Computed values

| crystal | system | theory | remark | PE vs. resting slab + distant projectile [eV] |
|---|---|---|---|---|
| Si(100)-(2×1), with one Br on each dimer atom | one impact of a neutral 50 eV Ar atom, incident along the normal, aimed at a point 0.1 Å from the highest atom, which is Br, on a line that passes 0.10 Å from Br 2.1 Å above the top and 0.70 Å from Si at the top, slab at 0 K, at the moment of the greatest force on the projectile | RPBE on r2SCAN geometries | not checked against measurements; one trajectory, not a mean | 35.04 |
| bare Pt(111) | one impact of a neutral 6.8 eV Xe atom, incident at 45° from the normal, on a line that passes 0.92 Å from Pt at the top and 1.05 Å from Pt at the top, slab at 0 K, at the moment of the greatest force on the projectile | PBEsol on r2SCAN geometries | not checked against measurements; one trajectory, not a mean | 2.80 |
| graphite(0001) slab | one impact of a neutral 56 eV Ar atom, incident along the normal, aimed at a point 0.1 Å from the middle of the widest gap between the top atoms, on a line that passes 1.32 Å from C at the top and 1.36 Å from C at the top, slab at 0 K, at the moment of the greatest force on the projectile | r2SCAN+rVV10 on r2SCAN geometries | not checked against measurements; one trajectory, not a mean | 22.85 |
| bare W(100) | one impact of a neutral 8 eV He atom, incident along the normal, on a line that passes 0.70 Å from W at the top and 1.64 Å from W 1.5 Å below the top, slab at 0 K, at the moment of the greatest force on the projectile | r2SCAN+rVV10 on r2SCAN geometries | not checked against measurements; one trajectory, not a mean | 5.91 |
| HfO2(-111) (monoclinic, clean surface) | one impact of a neutral 5 eV H atom, incident along the normal, aimed at a point 0.1 Å from the highest Hf atom, on a line that passes 1.69 Å from O at the top and 0.10 Å from Hf 0.9 Å below the top, slab at 0 K, at the moment of the greatest force on the projectile | RPBE on r2SCAN geometries | not checked against measurements; one trajectory, not a mean | 5.12 |